DFT results

Q: What does DFT-r2SCAN give for ScHf₂Co₂ in P4/mbm?
A: The shear modulus μ is 25.4 GPa, the tensile modulus is 71.2 GPa, the negative ratio of transverse to axial strain is 0.40, the crystallographic density D_x is 10 g cm⁻³, the modulus of hydrostatic compression is 119 GPa and the elastic anisotropy (universal index) is 3.7.

Task: estimate the DFT-r2SCAN result for DyNi4Si in Cmmm.
Answer: imaginary part of the interband dielectric function at 3 eV 9.1 and imaginary part of the interband dielectric function at 5 eV 6.1

Q: What does DFT-HSE06 give for K₃HgZn₂F₉ in P3̄m1?
A: The calculated E_g^dir is 4.59 eV, the calculated band gap with SOC is 4.16 eV and the calculated SOC-corrected minimum direct gap is 4.52 eV.

Q: What does DFT-r2SCAN give for Hf2CuZn3 in Fmmm?
A: The density of states at the Fermi energy including spin-orbit interaction is 0.67 per eV per atom and the E_coh with spin-orbit coupling is 3.62 eV per atom.

Task: estimate the r2SCAN+U result for FeCr₂IrO₈ in Cmmm.
Answer: unsigned on-site spin magnetic moment (Fe, w/ SOC) 3.89 μ_B, unsigned on-site spin magnetic moment (Cr, w/ SOC) 1.88 μ_B, unsigned on-site spin magnetic moment (O, w/ SOC) 0.15 μ_B and net spin magnetic moment including spin–orbit interaction 1.32 μB per formula unit

Q: What does DFT-r2SCAN give for Zr₄ZnSb in P4/mcc?
A: The optical dielectric constant (real part, 633 nm) is 1.9 and the ε_2 at 633 nm is 21.

Task: estimate the r2SCAN with spin–orbit coupling result for C5H6N4O3 in P21/c.
Answer: SOC-induced valence-band spin splitting 0.00 meV, valence-band spin-splitting constant 0.00 eV Å, spin-orbit-induced spin splitting in the conduction band 0.00 meV and conduction-band spin-splitting constant α 0.00 eV Å

Task: estimate the r2SCAN+U result for RbInTiF₆ in Cm.
Answer: cell volume per atom 17 Å³ per atom